{"formula": "Ti5CrN6", "sg": "C2/m", "case": "(010) surface, 4.4 Å film", "xc": "r²SCAN", "remark": "not the ground state", "net magnetization [μB/atom]": 0.0}